reaction AlH(CH3)2* → Al(CH3)2* + H* on Al/Sc-terminated Al3Sc(111) precovered with 2.5 (MeCp) per nm², A = 2.03 nm²; harmonic transition-state theory on RPBE//rev-vdW-DF2 (remark: the surface itself rearranges; the layer rearranges into a higher form than its reference, and a lower one may exist; may include a further rebuilding of the surface); lg(k_fwd/s⁻¹) at 200 °C 11.9; lg(k_fwd/s⁻¹) at 300 °C 12.0; lg(k_fwd/s⁻¹) at 400 °C 12.2; base-10 logarithm of the per-site reverse rate constant in s⁻¹ at 300 °C and unit coverages 10.7; log10 of the reactive sticking coefficient at 300 °C, neglecting site blocking by the layer -7.3
the reaction Ru(cymene)(chd)(g) + 5 CH3CH(CH3)OH(g) → Ru(s) + 5 CH3C(CH3)O(g) + 8 C2H4(g), chd: 1,3-cyclohexadiene, cymene: p-cymene; optB88-vdW//rev-vdW-DF2 (remark: this method missed its lab check, putting depositions too far uphill); ZPE-uncorrected reaction energy (electronic energies only) 6.15 eV; reaction free energy ΔG(T = 200 °C, pi = 1 bar for each gas) -0.82 eV; reaction free energy ΔG(T = 300 °C, pi = 1 bar for each gas) -2.10 eV; reaction free energy ΔG(T = 400 °C, pi = 1 bar for each gas) -3.36 eV
gas-phase dissociation TeH(hmds)⁺ → TeH + hmds⁺ (rearranged), hmds: bis(trimethylsilyl)amido; ωB97M-V//ωB97X-D3(BJ) (remark: not checked against measurements); 0 K dissociation energy 0.56 eV
gas-phase ligand exchange between TaH(CH₃)₂Cl₂ and BH₃ to form TaH₂(CH₃)Cl₂ and BH₂CH₃; transition-state theory with Eckart tunneling on CCSD(T)//ωB97X-D3(BJ) (remark: not checked against measurements; in ωB97M-V at 300 °C it's limited by collisions, so only an upper bound; overstated, as the saddle lies below the reactants; the pair may be trapped as a complex; its basis overbinds saddles with such heavy atoms, so the barrier is probably too low); log10(k∞/cm³ molecule⁻¹ s⁻¹) at 100 °C -9.2; log10(k∞/cm³ molecule⁻¹ s⁻¹) at 200 °C -9.2; log10(k∞/cm³ molecule⁻¹ s⁻¹) at 300 °C -9.2; log10(k∞/cm³ molecule⁻¹ s⁻¹) at 400 °C -9.1
dissociation SiH₃N(CH₃)₂* → N(CH₃)₂* + SiH₃* on the Si-terminated RhSi(011) surface (MnP structure, axis setting b < a < c) precovered with 12.6 Si atoms per nm², A = 1.58 nm²; optB88-vdW//rev-vdW-DF2 (remark: not checked against measurements; the search may have missed a lower arrangement of the layer); ΔEr (each adsorbed species calculated separately) -0.54 eV
GaAs, interstitial Ru (Ruᵢ), overall spin moment 1 μB when the defect charge is +1, 2 μB when it is 0; DD-r²SCAN (remark: the carrier changes its orbital on the way; such barriers missed their lab check, and real ones can be far lower); electron capture barrier Eb (classical, CCD, initial charge state q = +1) 0.94 eV; Marcus electron-capture barrier, q = +1 0.67 eV; Eb (Marcus), hole capture, q = 0 0.17 eV
hydroxylated α-Al₂O₃(0001) surface with 15.3 bridging OH groups per nm², ordered monolayer of the silanetriol C6H7F9O3Si (O-H* + R-Si(OH)3 → O-Si(OH)2R* + H2O, R = 1H,1H,2H,2H-perfluorohexyl), packing density 2.56 molecules/nm², 1 per supercell; rev-vdW-DF2 (remark: not checked against measurements; the silanes aren't cross-linked); grafting energy per molecule from the vapour onto the ungrafted surface (favourable when negative) -0.74 eV; monolayer formation energy per unit area from the uncoated surface and the gas (negative if favourable) -1.9 eV/nm²
acetylacetone (enol) adsorbed on β-Si3N4(10-10) with 4.5 NH2 and 4.5 NH per nm², coverage 0.76 per nm², reacted: split into C5H7O2 (unbound) and H (on N), 1 O-H bond opened; RPBE-D3//r²SCAN+rVV10 (remark: not checked against measurements; other products may be lower); reactive chemisorption energy, gas-phase reference (negative = exothermic) -1.05 eV
Cu(111) (clean surface), O atom (in CO; bonded to C) of the adsorbed product of the step W(CO)6 → W(CO)5* + CO*, areal coverage of 1.14 per square nanometer; RPBE ΔSCF on r²SCAN+rVV10 geometries (remark: its lab check passed, but had no case like this; the product may have lower forms); O 1s core-level binding energy (CLBE, Fermi-level reference, aligned to one measured peak) 531.32 eV
elementary step AlH(CH₃)₂* → AlH(CH₃)* + CH₃* over the Al/Co termination of CoAl(110) after deposition of 14.3 Al atoms per nm², A = 0.91 nm²; harmonic transition-state theory on optB88-vdW//rev-vdW-DF2 (remark: the same calculation in rev-vdW-DF2 missed its lab check on clean surfaces' barriers; it may split as it lands); lg(k_fwd/s⁻¹) at 200 °C 11.2; lg(k_fwd/s⁻¹) at 300 °C 11.5; lg(k_fwd/s⁻¹) at 400 °C 11.7
ordered Hf₀.₅Zr₀.₅O₂ (Pc), Y at the Zr position (Y_{Zr}), overall spin moment 2 μB when the defect charge is +1, 1 μB when it is 0; r²SCAN (remark: the same atoms are lower as another defect; one charge would lose its carrier to a band); configuration-coordinate difference ΔQ between the q = +1 and q = 0 equilibrium geometries 2.27 amu^½ Å; largest shift in atomic position between the relaxed +1 and 0 charge states 0.13 angstrom
amorphous-phase Ga₂O₃, O atom (of a hydroxyl; neighbours Ga at 1.90 Å (which has 5 O), Ga at 2.10 Å (6 O); H at 0.973 Å; 0.97 Å from the defect) at interstitial H (charge +1; as a hydroxyl; nearest metals Ga at 2.3 Å, Ga at 2.6 Å, Ga at 2.7 Å, Ga at 2.7 Å and Ga at 2.9 Å); r²SCAN (remark: such values missed their lab check; a learned potential made the glass); ¹⁷O quadrupole coupling constant (C_Q) -6.11 MHz; quadrupolar asymmetry parameter ηQ 0.74